{"compound": "excess Mo atom in non-crystalline CaMgSi2O6", "system": "defect charge +1, EF at mid-gap, mean over cells (lowest-energy site in each)", "method": "HSE06 on r2SCAN geometries", "remark": "not checked against measurements; a learned potential made the glass", "solution energy relative to a free Mo atom [eV]": -3.22}
{"compound": "alpha-Al2O3", "space_group": "R-3c", "system": "Ge on Al's site next to Hf on Al's site, charge +1, spin 1/2, about C3 symmetry, nucleus: O with 1 Ge at 1.83 Å and 3 Al at 1.88 to 2.05 Å, 1.83 Å from the atom with the most spin, mean of 3 alike", "method": "DD-PBE0 on HSE06 geometries", "remark": "this charge is never the stable one", "a_iso(¹⁷O) [MHz]": -65.7, "axial component of the ¹⁷O hyperfine tensor, (A∥ − A_iso)/2 [MHz]": -11.0, "¹⁷O quadrupole coupling constant [MHz]": -3.87, "net spin within the atom's Voronoi cell [electrons]": 0.062}
{"compound": "reaction HCOOH* → CHOH* + O* on Ir(111) precovered with 1.9 hfac per nm²", "system": "1.61 nm² cell, hfac: hexafluoroacetylacetonate", "method": "optB88-vdW//rev-vdW-DF2", "remark": "not checked against measurements", "ΔE_rxn (species adsorbed separately) [eV]": 0.30}
{"compound": "TaSi2", "space_group": "P6222", "system": "C40 structure, in tension along [10-10], other stresses relaxed", "method": "DFT-r2SCAN", "remark": "this method missed its lab check", "ideal tensile strength (first maximum of the true stress) [GPa]": 25.6, "ideal strength normalized by Young's modulus": 0.072}
{"compound": "gas-phase reaction Mo(N(CH3)2)4 + cyclo[OSiH2OSiH2] → Mo(OSiH2OSiH2N(CH3)2)(N(CH3)2)3", "system": "second reactant: a molecular model of a siloxane ring of two Si; surface modeled: silica", "method": "ωB97X-D3(BJ)", "Hirshfeld atomic charge q(Mo) in the product [e]": 0.69, "reaction-centre Si charge in the product by Hirshfeld partitioning [e]": 0.42}
{"compound": "pristine (111) facet of Ni", "system": "ordered monolayer of the phosphonic acid C2H7O3P (R-PO(OH)2 → RPO3H* + ½ H2, R = ethyl), molecules packed at 3.85 per nm², 1 to a cell", "method": "rev-vdW-DF2", "remark": "this kind of calculation missed its lab check; such changes were mostly too negative", "overlayer-induced change in work function ΔW [eV]": -1.15}
{"compound": "amorphous In-Zn oxide (In:Zn = 5:1)", "system": "O atom (bonded to 4 In; 3.26 Å from the defect) at interstitial H (charge -1; as a hydroxyl; nearest metals In at 2.6 Å, In at 2.8 Å, In at 2.8 Å, In at 2.8 Å and In at 2.8 Å)", "method": "DFT-r2SCAN", "remark": "such values missed their lab check; a learned potential made the glass; it may ionize in a larger cell; metals trap two of the electrons, and in HSE06 such forms are almost never as stable as charge +1; includes a lasting rearrangement of the glass", "C_Q (e²qQ/h) of ¹⁷O [MHz]": 2.45, "η (EFG)": 0.87}
{"compound": "CdF2(111)", "system": "reaction Cd* + 2 F* + Ga(NMe2)3(g) → Cd vacancy + CdF(NMe2)(g) + GaF(NMe2)2(g) at a top Cd atom (originally bonded to 7 F), 1.50 nm² cell", "method": "ωB97M-V//r2SCAN+rVV10", "remark": "r2SCAN+rVV10 missed its lab check on which materials etch", "overall ΔE per removed atom [eV]": 4.65}
{"compound": "amorphous In-Ga oxide (In:Ga = 1:2)", "system": "Ga atom (bonded to 4 O; to 5 O without the defect; 3.05 Å from the defect) at interstitial H (charge -1; as a hydroxyl; nearest metals In at 2.5 Å, In at 2.5 Å, In at 2.5 Å, Ga at 2.9 Å and Ga at 3.1 Å)", "method": "DFT-r2SCAN", "remark": "not checked against measurements; a learned potential made the glass; metals trap two of the electrons, and in HSE06 such forms are almost never as stable as charge +1; includes a lasting rearrangement of the glass; without the cell's charged background, about 0.2 eV higher per unit of positive charge; with the core hole its sign may differ", "Ga 1s binding energy shift in the initial-state approximation, relative to the Ga mean in the pristine film [eV]": 0.26, "defect-induced initial-state shift in the Ga 1s binding energy of the same atom [eV]": -0.05}
{"compound": "CuInP2S6-type monolayer of CuBiP2Se6 at the transition state of uniform reversal with its dipole like the polar form's", "system": "dipole pointing up, out-of-plane field D/ε0, positive pointing up, clamped ions", "method": "DFT (LDA)", "remark": "not checked against measurements", "energy relative to its polar form at 2 V/nm [meV per 10-atom cell]": 42.94}
{"compound": "amorphous SiO2 with 2.1 OSiMe3 and 2.1 OH per nm²", "system": "C atom (in C5H9N2, which has no bond to the surface; bonded to H and 2 N) of reacted 1,3-dimethylimidazol-2-ylidene (turned into C5H9N2 (with H from the slab, with no bond to the surface)), coverage 0.69 per nm²", "method": "HSE06 ΔSCF on r2SCAN+rVV10 geometries", "remark": "its lab check passed, but had no case like this; one small patch, and a learned potential made the glass; the surface is metastable, as it has a lower form; other products may be lower", "C 1s binding energy (referenced to the vacuum level of the adsorbate-free surface, calibrated to one measured line) [eV]": 292.45}
{"compound": "hafnium silicate", "space_group": "I4_1/amd, #141", "system": "fluorine-for-oxygen substitution next to a nitrogen-for-oxygen substitution (F_O–N_O), charge 0, atom: F with 1 Si at 1.72 Å and 2 Hf at 2.20 to 2.60 Å, part of the defect", "method": "HSE06 ΔSCF on r2SCAN geometries", "remark": "such values missed their lab check, which had only other elements", "F 1s BE shift referenced to the fluorine-on-oxygen defect with charge +1 [eV]": -0.96}
{"compound": "the reaction WH2Cp2(g) + 20 N2O(g) → W(s) + 10 CO2(g) + 6 H2(g) + 20 N2(g)", "method": "ωB97M-V with measured sublimation enthalpies", "remark": "this method missed its lab check", "enthalpy of reaction at 298 K [eV]": -61.32}
{"compound": "reaction Rh(CH2CHCHCH2)(Cp)* + O* → Rh(cyclo[CCHCHCHCH])(CH2CHCHCH2)* + OH* on Rh(211) precovered with 7.9 O per nm²", "system": "surface cell area 1.78 nm²", "method": "r2SCAN+rVV10//rev-vdW-DF2", "remark": "the same calculation in rev-vdW-DF2 missed its lab check on clean surfaces' barriers; the layer rearranges into a higher form than its reference, and a lower one may exist; the barrier may be too high, as the path starts above the reactants' lowest state; the surface itself rearranges; the slab's lower magnetic state isn't used", "ETS − EIS, with the reactants adsorbed separately as the initial state [eV]": 1.80}
{"compound": "an N dangling bond (backed by two Si) near the interface of Si3N4 on the polar faces of GaN", "system": "2.7 Å into the amorphous Si3N4 from interface 1, the Ga face, (0001), of GaN against Si3N4, total charge 0, reaction: N• + H2 → N-H + H", "method": "DFT-HSE06", "remark": "one path at one site in one model; the bonds that change differ from those named; not checked against measurements", "reaction energy from isolated reactants to isolated products [eV]": -0.22}
{"compound": "bixbyite indium oxide", "space_group": "Ia-3, #206", "system": "tellurium-for-oxygen substitution (Te_O), charge +1, spin 1/2, about C1 symmetry, nucleus: In with 5 O at 2.08 to 2.28 Å and 1 Te at 3.06 Å, 3.06 Å from the atom with the most spin", "method": "DFT-HSE06", "remark": "this charge is never the stable one; the isotropic part lacks core polarization", "A_iso(¹¹⁵In) [MHz]": 557, "axial hyperfine parameter b for indium-115 (with A∥ = a + 2b) [MHz]": 25.3}